Computed values

Cs3Li3As2 [R-3m] | WC | formation energy per atom -0.60 eV/atom
CaGeN [#129] | WC (remark: doubtful: it includes the strain energy of another functional's geometry) | formation energy per atom -0.79 eV/atom
VMnFeSn [#216] | HSE06 | formation energy per atom 0.56 eV/atom
Sc2Rh4CuPtB2 [#139] | mBEEF | formation energy per atom -0.75 eV/atom